## gold at the Σ3 (112)[1-10] symmetric tilt grain boundary in fcc copper, most stable site, solute coverage of 1 atom per 0.63 nm²
r2SCAN results
distance from the Au solute to the nearest Cu atom: 2.59 Å
QTAIM charge of the Au solute: -0.57 e
volume of the Voronoi polyhedron around the Au solute: 12.9 Å^3

## one Al adatom at the A step of Mg(0001), the step with a square microfacet
r²SCAN+rVV10 results
remark: this method missed its lab check on metal adatoms; the adatom is metastable, as it's lower once it enters or rearranges the surface
E_ads at the step foot (vs. free atom, negative = bound): -3.320 eV

## OH-terminated amorphous InGaZnO4 (6.9 OH nm⁻²), band of the C-C stretch of CH3 bonded to C (one mode per cell) at the reacting site after the step O-H* + ZnEt2 → O-ZnEt* + C2H6, 1.2 nm² supercell
PBEsol results
remark: not checked against measurements; one small patch, and a learned potential made the glass; the product may have lower forms
IR intensity per cell with the field normal to the surface: 0.0 km/mol

## Si–Ge bond oxidation reaction between SiH(OH)2-GeH3 (cluster representation of SiGe) and the aqueous H2O2/HCl system, 3 additional explicit water molecules, 1 M preassociated etchant, stepwise oxidation
ωB97M-V/SMD//B3LYP-D4 results
remark: this method missed its lab check
electronic energy of the post-reactive complex measured from the reactants at infinite separation: -534.2 kJ/mol

## sinoite (Si2N2O), nitrogen-carbon pair (N_O–C_N), ground-state structure at each charge state q
HSE06 results
remark: not checked against measurements
change in defect formation energy at -1.5% volumetric strain under hydrostatic deformation, charge state 0: -3 meV
change in defect formation energy at +1.5% volumetric strain under hydrostatic deformation, charge state 0: 1 meV
strain-induced shift in formation energy under -2% in-plane biaxial strain on (001), charge state q = 0: -193 meV
strain-induced shift in formation energy under +2% in-plane biaxial strain on (001), charge state q = 0: 143 meV
formation energy change ΔE_form of the defect in charge state 0 (uniaxial stress ∥ [100], -1% strain): -114 meV
formation energy change ΔE_form of the defect in charge state 0 (uniaxial stress ∥ [100], +1% strain): 107 meV

## NH2/NH-terminated β-Si3N4(0001) (6.0 and 6.0 nm⁻², respectively), reaction N-SiH2I* + NH2 → N-SiH2(NH2)* + I (ligand's substitution by a radical; following N-H* + SiH2I2 → N-SiH2I* + HI; the grafted Si is bonded to one NH of the surface), 1.50 nm² surface cell
RPBE//r²SCAN+rVV10 results
remark: not checked against measurements; the products apart lie too high, without the free I atom's spin-orbit coupling
E(separated products) − E(separated reactants): -0.94 eV
energy change on desorption of the product molecule (adsorbed → gas): 0.17 eV

## baddeleyite (ZrO2), palladium substitutional on zirconium (Pd_Zr), charge +2, spin 1, about C1 symmetry, nucleus: O with 3 Zr at 2.06 to 2.14 Å, 4.75 Å from the atom with the most spin
HSE06 results
remark: a lower, rearranged state exists; the sign means little, as η is near 1
¹⁷O quadrupole coupling constant: -0.54 MHz
EFG asymmetry parameter η: 0.96

## near-interface oxygen interstitial in a-HfO2/ML-WSe2, 0.2 Å into the monolayer WSe2 from interface 1, bonded to 1 Hf + 1 Se at charge 0, bonded to 3 Hf at charge -2
HSE06+D3(BJ) results
remark: one site in one model; one charge is only metastable; the defect moves or rebonds away from this site; not converged with the cell's size; its depth differs with its charge; this method missed its lab check
thermodynamic charge-state transition energy (-1/-2) measured from the valence band top of amorphous HfO2: 1.08 eV
CTL (-1/-2) depth below the a-HfO2 CBM: 4.48 eV

## amorphous In-Ga-Zn-O (In:Ga:Zn = 1:3:2), O atom (bonded to 2 Ga and 1 Zn; 2.69 Å from the defect) at an O vacancy holding one H (charge +1; as H on metal; the missing O was bonded to 2 Ga and 2 Zn; nearest metals Zn at 1.7 Å, Ga at 1.9 Å, Ga at 2.3 Å, Zn at 2.4 Å and Ga at 3.4 Å)
r2SCAN results
remark: such values missed their lab check; a learned potential made the glass
NQCC C_Q for ¹⁷O: 4.32 MHz
EFG asymmetry parameter η: 0.84

## indium zinc oxide (amorphous, 5 In per 1 Zn), In atom (bonded to 5 O; 3.37 Å from the defect) at interstitial H (charge +1; as a hydroxyl; nearest metals In at 2.6 Å, In at 2.6 Å, In at 2.6 Å, In at 2.8 Å and In at 3.4 Å)
LAK on r²SCAN geometries results
remark: such values missed their lab check, which had only other elements; a learned potential made the glass; the sign means little, as η is near 1
C_Q (e²qQ/h) of ¹¹⁵In: -189 MHz

## HfSiO4 in I41/amd, Ni on Hf's site, in its lowest form at each charge
DD-r²SCAN results
remark: not checked against measurements
ΔV_rel (q = -1, EF = EV): -3.6 Å^3
ΔV_rel (q = -1, EF = EC): -7.5 Å^3

## Si–N bond cleavage in Si(OSiH3)(NH2)2-NHSiH3 (silicon oxynitride cluster model) by H2O in aqueous solution, competing associative path, not the lowest found, 3 extra explicit waters, pure water
ωB97M-V/C-PCM//B3LYP-D4 results
remark: this method missed its lab check; ωB97M-V's Si-N barriers are far below those from measured etch rates
overall free-energy barrier ΔG‡ (25 °C, largest climb from the reactants or any earlier minimum): 94.7 kJ/mol

## α-cristobalite SiO2(101) surface with 2.4 trimethylsiloxy and 2.4 OH groups per nm², band of the antisymmetric Si-C stretch of CH3 bonded to Si (mixed with the rock of CH3 bonded to Si; motion of the slab's own bonds; one mode per cell) at the reacting site before the step O-H* + HfCl4 → O-HfCl3* + HCl, 1.6 nm² supercell
rev-vdW-DF2 results
remark: one of several forms of this termination
mean bond distance of the stretching bonds: 1.869 Å

## aqueous Al-O scission with HF2⁻ as the etching species (AlCl2(H2O)-OAl(OH)2(H2O) cluster for Al2O3), plus 3 explicit H2O, etchant conc. 1 M, route beginning with attachment of the incoming group to the metal
r²SCAN-D4/SMD//B3LYP-D4 results
remark: this method missed its lab check; includes the metal's uptake of water; the metal may hold too few waters; forms with a further bridge, which can be much lower, were left out
G_rel of the product complex (25 °C, reference: infinitely separated reactants): -73.1 kJ/mol

## Ni(PF3)/SiCl-covered δ-Ni2Si(100) (b < a < c, Ni-terminated, 8.6 SiCl/nm²), 1.05 nm² surface supercell
rev-vdW-DF2 results
remark: the layer rearranges into a higher form than its reference, and a lower one may exist; the layer has a lower arrangement that the search missed
net QTAIM charge on the adsorbate: 0.05 e
adsorption-induced work function change: 0.04 eV
highest-frequency harmonic mode of the adsorbate: 855 cm^-1

## cubic Y2O3 in Ia-3, fluorine-fluorine pair (F_O–F_O), charge -1, spin 1/2, about C1 symmetry, nucleus: Y with 6 O at 2.25 to 2.37 Å, 3.65 Å from the atom with the most spin
PBEsol on HSE06 geometries results
net spin within the atom's Voronoi cell: 0.124 electrons